Relaxed structures from a DFT study of As on Ga's site at the Ga core of the 30° Shockley partial in GaP (F-43m)

They can include metastable forms and reference structures, such as a clean host or a free molecule. Learned potentials proposed many of the starting structures, and made any amorphous part.

The defect in the dipole's cell (AsGa287P288, charge +1, net moment 1 μB), relaxed in r2SCAN:
576
Lattice="20.6184 -18.908 0.9328 19.5518 18.908 -0.8187 0 0 15.4207" pbc="T T T"
P 12.015 9.04 -0.342
Ga 27.622 9.838 -0.276
P 16.531 5.894 -0.176
Ga 25.431 6.687 -0.186
P 18.739 9.035 -0.157
P 25.411 9.038 -0.196
Ga 14.257 9.823 -0.228
P 14.283 12.196 -0.207
P 21.065 2.743 -0.063
Ga 16.586 3.534 -0.111
Ga 23.273 3.536 -0.082
P 23.22 5.891 -0.14
Ga 18.759 6.675 -0.142
Ga 20.966 9.82 -0.148
P 20.973 12.18 -0.117
Ga 16.529 12.966 -0.13
Ga 23.197 12.971 -0.141
P 23.23 15.329 -0.07
Ga 21.181 0.386 0.047
P 16.59 15.329 -0.05
Ga 18.837 16.132 -0.022
P 12.406 -0.423 0.101
Ga 14.575 0.38 0.052
Ga 12.458 -2.782 0.267
Ga 25.813 -2.758 0.251
P 28.169 -6.675 0.396
P 30.436 -3.455 0.417
Ga 10.313 -6.011 0.455
Ga 30.408 -5.855 0.489
P 10.309 -3.702 0.46
P 8.073 -6.732 0.575
Ga 5.892 -2.765 0.7
Ga 32.709 -2.706 0.831
P 5.971 -0.398 0.86
Ga 3.809 0.406 0.924
P 39.631 -0.406 1.053
Ga 37.435 0.401 1.112
P 32.894 -0.36 1.231
P 4.065 2.765 1.157
Ga 6.339 3.526 1.228
P 6.388 5.896 1.323
Ga 33.166 3.613 1.445
P 33.205 5.956 1.477
Ga 8.643 6.649 1.497
P 10.974 2.686 1.625
P 30.957 2.887 1.611
Ga 28.745 6.752 1.629
P 28.742 9.088 1.637
Ga 10.893 9.848 1.56
Ga 13.198 3.516 1.729
P 13.158 5.884 1.658
P 26.553 5.91 1.732
Ga 15.394 6.672 1.735
P 15.383 9.038 1.712
Ga 24.296 9.819 1.741
P 17.72 2.746 1.84
P 24.396 2.75 1.85
Ga 26.595 3.554 1.797
P 19.881 5.889 1.794
Ga 22.101 6.675 1.788
P 22.077 9.032 1.776
Ga 17.619 9.818 1.768
P 17.638 12.181 1.799
P 24.293 12.171 1.771
Ga 19.87 12.97 1.82
P 9.145 -0.592 1.858
P 28.899 -0.392 1.904
Ga 19.939 3.53 1.853
P 19.921 15.331 1.898
Ga 22.154 16.134 1.882
P 15.646 -0.4 2.023
P 22.315 -0.406 1.984
Ga 11.239 0.348 1.997
Ga 17.854 0.39 1.987
Ga 24.513 0.394 1.965
P 18.01 -16.141 2.114
Ga 20.24 -15.343 2.086
P 20.232 -3.545 2.109
Ga 15.766 -2.756 2.129
Ga 22.451 -2.763 2.117
P 20.298 -12.983 2.163
Ga 15.869 -12.173 2.221
Ga 22.534 -12.199 2.176
P 15.87 -9.822 2.243
P 22.551 -9.836 2.204
Ga 24.788 -9.059 2.25
Ga 18.092 -9.04 2.203
P 18.068 -6.684 2.186
P 24.778 -6.694 2.224
Ga 20.29 -5.903 2.174
P 13.561 -3.552 2.207
P 26.971 -3.542 2.21
Ga 30.958 0.626 2.238
Ga 13.609 -5.907 2.258
Ga 27.012 -5.908 2.296
Ga 29.197 -2.718 2.258
P 29.28 -9.871 2.393
Ga 11.418 -9.059 2.37
P 11.403 -6.717 2.394
P 31.534 -6.673 2.448
Ga 9.177 -2.848 2.359
Ga 6.957 -5.954 2.519
Ga 33.787 -5.923 2.648
P 6.97 -3.613 2.583
P 33.846 -3.557 2.731
Ga 36.113 -2.782 2.821
Ga 7.236 0.373 2.771
P 2.739 -0.406 2.854
Ga 0.548 0.403 2.905
P 36.35 -0.423 3.025
Ga 34.171 0.365 3.117
P 7.481 2.717 3.163
P 34.256 2.753 3.318
Ga 32.099 6.735 3.42
Ga 9.765 3.435 3.474
Ga 29.882 3.706 3.547
P 9.771 5.83 3.46
P 29.861 6.024 3.542
P 12.014 9.037 3.513
Ga 12.008 6.653 3.559
Ga 14.257 9.815 3.63
Ga 27.628 9.845 3.584
P 14.348 2.735 3.699
P 27.729 2.763 3.704
Ga 16.578 3.526 3.747
P 16.524 5.889 3.681
P 23.224 5.894 3.715
Ga 18.754 6.672 3.714
Ga 25.436 6.692 3.664
P 18.737 9.033 3.699
P 25.414 9.044 3.659
Ga 20.965 9.821 3.707
P 14.282 12.185 3.652
P 20.976 12.182 3.74
Ga 16.525 12.962 3.73
Ga 23.202 12.973 3.715
Ga 27.804 0.385 3.844
P 21.071 2.745 3.791
Ga 23.278 3.538 3.77
P 16.582 15.326 3.815
P 23.245 15.334 3.789
Ga 18.824 16.128 3.839
P 19.004 -0.401 3.912
P 25.615 -0.405 3.916
Ga 14.481 0.382 3.932
Ga 21.206 0.389 3.902
P 21.336 -16.138 4.007
Ga 23.58 -15.345 4.021
Ga 19.111 -2.758 4.027
P 12.252 -0.419 4.024
Ga 16.913 -15.34 4.059
P 16.968 -12.979 4.129
P 23.644 -12.983 4.106
Ga 19.193 -12.191 4.098
P 19.203 -9.831 4.126
Ga 21.432 -9.049 4.128
P 21.413 -6.689 4.109
Ga 16.955 -5.902 4.114
Ga 23.643 -5.912 4.136
P 23.588 -3.551 4.065
P 16.901 -3.547 4.051
Ga 12.437 -2.77 4.134
Ga 25.811 -2.759 4.1
Ga 25.889 -12.208 4.172
P 25.917 -9.837 4.191
Ga 14.762 -9.041 4.18
P 14.74 -6.691 4.168
P 28.172 -6.673 4.246
P 30.441 -3.449 4.246
P 12.549 -9.838 4.263
Ga 28.16 -9.057 4.294
Ga 10.271 -5.909 4.324
Ga 30.41 -5.846 4.337
P 10.231 -3.541 4.342
P 8.065 -6.719 4.433
Ga 5.926 -2.791 4.551
Ga 32.733 -2.744 4.655
P 6.11 -0.423 4.7
Ga 31.014 0.63 4.728
Ga 3.896 0.396 4.78
P 39.599 -0.411 4.925
P 33.063 -0.415 5.047
Ga 37.415 0.402 4.982
P 4.077 2.761 5.011
Ga 6.341 3.533 5.075
P 6.389 5.901 5.174
Ga 33.195 3.625 5.258
P 33.216 5.964 5.324
Ga 8.642 6.653 5.349
P 30.999 2.877 5.42
Ga 10.892 9.847 5.413
P 10.937 2.665 5.498
P 13.146 5.869 5.517
Ga 28.748 6.749 5.488
P 28.745 9.084 5.499
Ga 13.186 3.496 5.592
Ga 26.597 3.556 5.611
P 19.882 5.89 5.648
P 26.554 5.911 5.584
Ga 15.387 6.663 5.593
Ga 22.102 6.675 5.64
P 15.379 9.031 5.571
P 22.076 9.031 5.631
Ga 17.616 9.813 5.624
Ga 24.295 9.815 5.596
P 24.289 12.166 5.63
P 17.726 2.746 5.691
P 24.4 2.75 5.703
Ga 19.943 3.532 5.705
P 17.635 12.177 5.657
Ga 19.867 12.968 5.675
Ga 22.145 16.135 5.733
P 15.685 -0.408 5.83
P 29.077 -0.34 5.751
Ga 17.882 0.391 5.816
Ga 24.517 0.394 5.829
P 19.915 15.33 5.753
Ga 20.237 -15.338 5.944
P 22.319 -0.404 5.853
P 18.008 -16.139 5.969
P 20.298 -12.978 6.019
Ga 22.532 -12.191 6.033
P 18.071 -6.682 6.044
Ga 20.293 -5.902 6.031
P 13.582 -3.569 6.037
P 20.236 -3.544 5.968
Ga 15.783 -2.764 5.971
Ga 22.455 -2.762 5.973
Ga 11.172 0.349 6.014
Ga 15.88 -12.168 6.069
P 15.876 -9.818 6.099
P 22.553 -9.829 6.059
Ga 24.791 -9.051 6.106
Ga 18.097 -9.038 6.059
P 24.786 -6.684 6.079
Ga 13.622 -5.923 6.1
Ga 27.023 -5.895 6.145
P 26.995 -3.524 6.055
Ga 29.226 -2.687 6.087
P 29.279 -9.87 6.247
Ga 11.424 -9.077 6.194
P 11.417 -6.74 6.196
P 31.531 -6.674 6.3
Ga 6.955 -5.972 6.386
Ga 9.163 -2.895 6.372
Ga 33.785 -5.932 6.506
P 6.951 -3.628 6.466
P 33.839 -3.565 6.587
Ga 36.101 -2.78 6.683
P 2.728 -0.402 6.679
Ga 0.535 0.404 6.745
Ga 7.068 0.398 6.711
P 36.311 -0.414 6.904
Ga 34.142 0.434 6.951
P 7.456 2.731 7.023
P 9.151 -0.602 7.058
P 34.26 2.79 7.164
Ga 9.756 3.452 7.345
Ga 29.875 3.635 7.338
P 9.763 5.841 7.316
Ga 32.1 6.741 7.263
P 29.879 5.972 7.388
Ga 12.006 6.656 7.416
P 12.012 9.04 7.367
Ga 27.625 9.825 7.444
P 16.53 5.894 7.535
Ga 25.432 6.687 7.514
P 25.41 9.036 7.514
Ga 14.256 9.818 7.488
P 14.28 12.191 7.514
Ga 27.88 0.438 7.628
P 14.371 2.737 7.551
P 21.067 2.744 7.645
P 27.712 2.785 7.55
Ga 16.593 3.536 7.599
Ga 23.274 3.538 7.618
P 23.221 5.893 7.569
Ga 18.759 6.674 7.568
P 18.737 9.033 7.555
Ga 20.964 9.817 7.562
P 20.969 12.176 7.595
Ga 16.524 12.966 7.586
Ga 23.191 12.962 7.571
P 23.211 15.319 7.644
P 16.58 15.332 7.673
Ga 18.826 16.131 7.699
P 12.471 -0.449 7.825
P 18.985 -0.4 7.773
P 25.686 -0.395 7.757
Ga 14.626 0.39 7.755
Ga 21.193 0.387 7.761
P 21.333 -16.138 7.862
Ga 16.929 -15.33 7.915
Ga 23.579 -15.344 7.874
P 16.895 -3.545 7.911
P 23.603 -3.542 7.919
Ga 19.108 -2.756 7.883
Ga 25.832 -2.755 7.945
P 16.971 -12.973 7.984
P 23.642 -12.982 7.958
Ga 19.197 -12.186 7.955
Ga 25.889 -12.212 8.028
P 19.207 -9.827 7.983
P 25.915 -9.84 8.047
Ga 14.758 -9.043 8.035
Ga 21.436 -9.045 7.984
P 14.734 -6.691 8.028
P 21.421 -6.684 7.965
Ga 16.951 -5.901 7.971
Ga 23.651 -5.905 7.99
Ga 12.496 -2.813 7.98
P 12.536 -9.824 8.119
Ga 28.158 -9.061 8.149
P 28.166 -6.677 8.101
P 30.421 -3.467 8.097
Ga 10.321 -6.062 8.162
Ga 30.405 -5.864 8.192
P 10.349 -3.75 8.165
P 8.075 -6.744 8.29
Ga 5.868 -2.792 8.409
Ga 32.692 -2.782 8.499
P 5.903 -0.417 8.563
Ga 3.756 0.421 8.651
P 32.948 -0.409 8.824
P 39.6 -0.406 8.79
Ga 37.404 0.403 8.846
P 4.058 2.771 8.872
Ga 6.335 3.533 8.944
P 6.384 5.9 9.036
Ga 33.219 3.643 9.111
Ga 30.968 0.635 9.219
P 33.21 5.973 9.176
Ga 8.64 6.654 9.211
P 9.216 -0.608 9.332
P 10.986 2.693 9.329
P 30.992 2.912 9.284
Ga 28.761 6.718 9.337
Ga 10.892 9.845 9.271
Ga 13.213 3.523 9.441
P 13.16 5.888 9.368
P 26.554 5.917 9.438
Ga 15.397 6.674 9.449
P 15.384 9.039 9.427
P 28.751 9.061 9.355
P 17.725 2.747 9.549
Ga 26.578 3.569 9.465
P 19.883 5.891 9.504
Ga 22.102 6.677 9.496
P 22.078 9.033 9.486
Ga 17.62 9.817 9.48
Ga 24.298 9.818 9.451
P 17.636 12.18 9.512
P 24.297 12.172 9.48
Ga 19.869 12.967 9.533
P 28.979 -0.393 9.646
P 24.393 2.75 9.552
Ga 19.943 3.533 9.561
P 19.916 15.328 9.612
Ga 22.145 16.13 9.598
P 15.672 -0.403 9.726
P 22.337 -0.402 9.696
Ga 11.314 0.365 9.679
Ga 17.873 0.391 9.694
Ga 24.543 0.395 9.665
P 18.005 -16.139 9.831
Ga 20.238 -15.34 9.803
P 20.24 -3.542 9.821
Ga 15.784 -2.762 9.837
Ga 22.461 -2.76 9.826
P 20.296 -12.979 9.877
Ga 15.882 -12.167 9.925
Ga 22.532 -12.195 9.89
P 22.552 -9.831 9.916
Ga 18.097 -9.038 9.913
P 18.073 -6.682 9.899
P 24.783 -6.686 9.936
Ga 20.296 -5.9 9.885
P 13.583 -3.57 9.92
P 26.986 -3.532 9.916
P 15.874 -9.819 9.954
Ga 24.789 -9.053 9.962
Ga 13.62 -5.925 9.967
Ga 27.02 -5.905 10.004
Ga 9.199 -2.897 10.02
Ga 29.228 -2.753 9.968
P 29.277 -9.869 10.104
Ga 11.426 -9.082 10.078
P 11.416 -6.743 10.101
P 31.528 -6.674 10.158
Ga 6.963 -5.956 10.23
P 6.978 -3.608 10.283
Ga 33.777 -5.919 10.365
P 33.817 -3.538 10.449
Ga 7.215 0.377 10.372
Ga 36.086 -2.777 10.536
P 2.71 -0.409 10.574
Ga 0.524 0.405 10.627
P 36.231 -0.403 10.751
Ga 34.048 0.459 10.801
P 7.505 2.703 10.857
P 34.237 2.803 11.029
Ga 32.102 6.718 11.133
Ga 9.789 3.442 11.19
Ga 29.839 3.617 11.227
P 9.774 5.835 11.166
P 12.015 9.04 11.224
P 29.878 5.954 11.259
Ga 12.013 6.657 11.271
Ga 14.255 9.824 11.342
Ga 27.631 9.841 11.291
P 14.357 2.741 11.408
P 27.677 2.793 11.404
P 16.529 5.891 11.391
P 23.223 5.896 11.423
Ga 18.758 6.674 11.424
Ga 25.434 6.693 11.373
P 18.74 9.034 11.409
P 25.416 9.044 11.369
Ga 20.968 9.821 11.417
P 14.277 12.198 11.367
P 20.981 12.182 11.449
Ga 16.523 12.968 11.438
Ga 23.207 12.973 11.425
Ga 27.83 0.46 11.52
P 21.07 2.745 11.499
Ga 16.587 3.53 11.457
Ga 23.276 3.541 11.476
P 16.573 15.333 11.521
P 23.256 15.334 11.492
Ga 18.818 16.13 11.55
P 19.003 -0.402 11.624
P 25.658 -0.399 11.623
Ga 14.504 0.387 11.62
Ga 21.205 0.389 11.607
P 21.331 -16.137 11.722
Ga 23.577 -15.342 11.739
Ga 19.112 -2.759 11.738
P 12.289 -0.422 11.687
Ga 16.923 -15.33 11.774
P 16.961 -12.974 11.843
P 23.641 -12.981 11.819
Ga 19.192 -12.187 11.813
P 19.202 -9.828 11.84
Ga 21.433 -9.045 11.841
P 21.417 -6.684 11.822
Ga 16.953 -5.905 11.827
Ga 23.649 -5.906 11.849
P 16.901 -3.549 11.768
P 23.598 -3.543 11.777
Ga 12.447 -2.777 11.831
Ga 25.826 -2.756 11.809
Ga 25.888 -12.208 11.888
P 25.915 -9.837 11.903
Ga 14.759 -9.05 11.894
P 14.738 -6.699 11.886
P 12.545 -9.852 11.981
Ga 28.158 -9.061 12.008
P 28.166 -6.675 11.96
Ga 10.276 -5.916 12.014
P 10.242 -3.548 12.013
P 30.417 -3.469 11.974
P 8.068 -6.72 12.142
Ga 30.407 -5.872 12.057
Ga 5.936 -2.782 12.258
Ga 32.675 -2.745 12.378
P 6.146 -0.417 12.355
Ga 3.921 0.394 12.46
P 39.56 -0.406 12.635
P 32.884 -0.342 12.74
Ga 37.366 0.409 12.694
P 4.088 2.757 12.715
Ga 6.357 3.516 12.786
P 6.396 5.89 12.879
Ga 33.191 3.603 13.009
P 33.191 5.945 13.05
Ga 8.647 6.649 13.062
Ga 10.894 9.847 13.128
P 10.96 2.687 13.194
P 30.941 2.866 13.162
P 13.156 5.88 13.226
Ga 28.75 6.734 13.195
P 28.746 9.073 13.201
Ga 13.196 3.509 13.303
P 26.549 5.915 13.296
Ga 15.392 6.67 13.303
P 15.384 9.037 13.278
P 22.078 9.031 13.341
Ga 17.62 9.818 13.332
Ga 24.297 9.818 13.307
P 24.295 12.17 13.34
P 17.725 2.746 13.403
P 24.388 2.75 13.411
Ga 19.943 3.532 13.416
Ga 26.577 3.566 13.356
P 19.883 5.889 13.358
Ga 22.102 6.676 13.352
P 17.64 12.182 13.362
Ga 19.873 12.971 13.383
Ga 22.16 16.137 13.438
P 15.665 -0.403 13.545
P 28.968 -0.344 13.463
Ga 17.866 0.39 13.527
Ga 24.507 0.395 13.528
P 19.926 15.333 13.455
P 22.31 -0.406 13.553
Ga 11.153 0.354 13.617
P 17.996 -16.137 13.687
Ga 20.232 -15.339 13.658
P 20.294 -12.979 13.732
Ga 22.53 -12.191 13.746
Ga 20.288 -5.905 13.743
P 20.231 -3.546 13.68
Ga 15.77 -2.76 13.681
Ga 22.451 -2.763 13.684
Ga 15.867 -12.183 13.79
P 15.864 -9.829 13.816
P 22.553 -9.828 13.771
Ga 18.089 -9.044 13.772
Ga 24.792 -9.049 13.819
P 18.065 -6.687 13.758
P 24.789 -6.679 13.792
Ga 13.613 -5.915 13.811
P 13.568 -3.56 13.754
P 26.993 -3.51 13.778
Ga 29.239 -2.729 13.849
Ga 11.419 -9.068 13.908
P 11.405 -6.725 13.909
Ga 27.027 -5.893 13.864
As 31.047 0.643 13.866
P 29.281 -9.872 13.958
P 31.532 -6.673 14.018
Ga 9.172 -2.851 14.029
Ga 6.957 -5.954 14.094
Ga 33.778 -5.905 14.217
P 6.964 -3.614 14.168
P 33.818 -3.524 14.308
Ga 36.094 -2.777 14.392
P 2.758 -0.4 14.368
Ga 0.557 0.403 14.434
Ga 7.137 0.384 14.385
P 9.216 -0.584 14.492
P 36.269 -0.412 14.612
Ga 34.083 0.41 14.743
P 7.471 2.725 14.732
P 34.237 2.776 14.909
P 9.769 5.835 15.025
Ga 32.09 6.743 14.999
Ga 9.764 3.441 15.051
Ga 29.852 3.654 15.145
P 29.865 5.986 15.108
Ga 12.008 6.657 15.126
P 14.366 2.736 15.263
P 27.692 2.775 15.273
Ga 27.804 0.42 15.407
P 18.971 -0.4 15.483
P 25.624 -0.403 15.463
P 21.341 -16.139 15.566
Ga 16.911 -15.336 15.634
Ga 23.588 -15.349 15.581
P 16.883 -3.541 15.622
P 23.59 -3.549 15.63
Ga 19.097 -2.757 15.593
P 16.962 -12.979 15.701
P 23.647 -12.985 15.666
Ga 19.19 -12.191 15.668
Ga 25.895 -12.218 15.734
P 19.202 -9.832 15.694
Ga 21.432 -9.049 15.695
P 14.723 -6.685 15.74
P 21.415 -6.689 15.676
Ga 16.941 -5.898 15.682
Ga 23.645 -5.91 15.703
P 12.529 -9.819 15.834
P 25.918 -9.844 15.755
Ga 14.75 -9.038 15.751
Ga 28.16 -9.061 15.861
